Calculated properties

Formula & System & Functional & Strongest force attracting the SiH$_{3}$ species back towards the surface [eV/Å] & SiH$_{3}$ rise at max. force [Å] & Ejection angle from the surface normal as the SiH$_{3}$ clears the surface [deg] & in-plane translational energy of SiH$_{3}$ on leaving the surface [eV] & Rotational and vibrational kinetic energy of SiH$_{3}$ on leaving the surface [eV] & E$_{k}$(slab) when the SiH$_{3}$ gets clear of the surface [eV] \\
\hline
Si(110) with one H on every top Si atom and 9.6 per nm² of further H added & recoil ejection of SiH3 from the surface, 1.25 nm² cell, 0 K, one simulation of a 8.292 eV kick along the outward normal to the whole SiH$_{3}$ unit, which is anchored by 1 Si-Si bond and whose Si sits 2.44 Å below the top atom & r2SCAN molecular dynamics & 1.58 & 4.61 & 33 & 0.77 & 0.05 & 2.09 \\